r²SCAN predicts that oxygen diffusing interstitially in tetragonal TiAl3 in I4/mmm (highest TS for 2D diffusion in the (001) plane, O coordination: 3 Al + 1 Ti) has a lower vibrational energy ħω of O perpendicular to the migration path (host atoms fixed) of 54 meV and an energy ħω of the higher of the two O modes transverse to the diffusion path (frozen lattice) of 82 meV.

r²SCAN predicts that oxygen diffusing interstitially in cubic Ta in Im-3m (at the highest-energy saddle point for 3D diffusion, O coordinated by 4 Ta) has a lower vibrational energy ħω of O perpendicular to the migration path (host atoms fixed) of 64 meV and an energy ħω of the higher of the two O modes transverse to the diffusion path (frozen lattice) of 64 meV.